Calculations on trigonal LiLuSTe [P3m1] with r²SCAN yield a wavenumber of the lowest-lying optical phonon at the Brillouin zone centre (negative if imaginary) of 87.86 cm⁻¹.
Calculations on CsRbTeF6 [P3] (+0.5% biaxial strain in the (0001) plane) with r²SCAN yield a static dielectric constant of 8.
With PET-OMAD-S (machine-learned potential), we obtain for cubic K7NaSe4 [P-43m] a bulk modulus B of 18 GPa.
Calculations on Ru2NiAl3 [P-3m1] (+4.5% biaxial strain in the (0001) plane, other dimensions held) with r²SCAN yield a calculated energy band gap of 0.0 eV.
With PBEsol, we obtain for TiHf3 [P4/mmm] a density of states within about 0.2 eV of the Fermi energy of 1.672 states/eV per atom, a mean magnitude of the group velocity on the Fermi surface of 3.103 10⁵ m/s, an intraband plasma frequency ω_p (isotropic average) of 5.848 eV, an in-plane Drude plasma frequency of 5.349 eV, a Drude ħω_p (c-axis component) of 6.736 eV and a directionally averaged resistivity–mean free path product of 6.006 10⁻¹⁶ Ω m².
Calculations on rhombohedral AlBAsSb [R3m] (at p = 2 GPa) with r²SCAN yield a ρ of 5.186 g cm⁻³, an average nearest-neighbor distance of 2.224 Å, a shortest Sb–neighbor distance in the first coordination shell of 2.335 Å, a maximum first-shell Sb–neighbour separation r_max of 3.198 Å and a relative volume change of -11.74 %.
Experiment gives In2Ge2O7 (C2/m) a band gap of 4.43 eV. Calculations on thortveitite-type indium digermanate [C2/m] with WC yield a calculated smallest direct gap of 1.971 eV.
Calculations on tetragonal TaAgAl2 [P4/mmm] with PBEsol yield a wavenumber of the lowest-lying optical phonon at the Brillouin zone centre (negative if imaginary) of 67.24 cm⁻¹.